amorphous HfO₂ film surface with an areal OH density of 6.7/nm², reaction HfCp(NMe2)3 → HfCp(NMe2)3* (between the inhibitors; HfCp(NMe2)3 = (cyclopentadienyl)tris(dimethylamido)hafnium) at a full inhibitor layer of 1,3-dimethylimidazol-2-ylidene (bound by IMe + H* → C5H9N2*; 0.8 per nm²), 1.19 nm² cell, gas at 10 Pa by transition-state theory on ωB97M-V//r2SCAN+rVV10 (remark: not checked against measurements; from a constrained structure, not a true saddle; one patch of a glass that a learned potential made; the product can fall back, so it assumes a further step that takes 1 s; the top may be a constrained point on the way into the layer; with estimated vibrations) -> log₁₀ of the net reaction rate per surface site (s⁻¹) at 250 °C, side reactions ignored 0.7, log₁₀ of the net reaction rate per surface site (s⁻¹) at 350 °C, side reactions ignored -2.5
disordered RuO₂ layer on Ru(0001), with 3.8 OH per nm² (a model of ruthenium's native oxide), reaction O-H* + Ru(EtCp)2 → O-Ru(EtCp)* + EtCpH (Ru(EtCp)2 = bis(ethylcyclopentadienyl)ruthenium) at a full inhibitor layer of aniline (bound by aniline + OH* → C6H6N* + H2O; 3.8 per nm²), less one molecule per cell,, 1.57 nm² cell, gas at 10 Pa by transition-state theory on optB88-vdW//r2SCAN+rVV10 (remark: not checked against measurements; its electronic state is in doubt; one patch of a glass that a learned potential made; with estimated vibrations) -> log₁₀ of the net reaction rate per surface site (s⁻¹) at 150 °C, side reactions ignored -13.5, log₁₀ of the net reaction rate per surface site (s⁻¹) at 250 °C, side reactions ignored -9.0, log₁₀ of the net reaction rate per surface site (s⁻¹) at 350 °C, side reactions ignored -7.6
bare Ge(100), with buckled dimers (p(2×2)), reaction Ge2H6 → GeH3* + GeH3*, 1.28 nm² cell, gas at 10 Pa by transition-state theory on rev-vdW-DF2//r2SCAN+rVV10 (remark: this method missed its lab check on sticking probabilities; a lower path may exist; an approximate top, which may be no true saddle) -> log₁₀ of the net reaction rate per surface site (s⁻¹) at 150 °C, side reactions ignored -1.3, log₁₀ of the net reaction rate per surface site (s⁻¹) at 250 °C, side reactions ignored -1.0, log₁₀ of the net reaction rate per surface site (s⁻¹) at 350 °C, side reactions ignored -0.8, log₁₀ of the net reaction rate per surface site (s⁻¹) at 450 °C, side reactions ignored -0.8
clean (111) facet of Cu, reaction Ru(dmpd)2 → C14H21Ru* + H* (by C-H scission; Ru(dmpd)2 = bis(2,4-dimethylpentadienyl)ruthenium) at a full inhibitor layer of aniline (bound by aniline → C6H6N* + ½ H2; 5.4 per nm²), 1.48 nm² cell, gas at 10 Pa by transition-state theory on r2SCAN+rVV10 (remark: not checked against measurements; a surface atom is drawn up, over an unknown barrier; from a constrained structure, not a true saddle; the final products' energy is unknown; with estimated vibrations) -> log₁₀ of the net reaction rate per surface site (s⁻¹) at 150 °C, side reactions ignored -39.1, log₁₀ of the net reaction rate per surface site (s⁻¹) at 250 °C, side reactions ignored -31.8, log₁₀ of the net reaction rate per surface site (s⁻¹) at 350 °C, side reactions ignored -26.8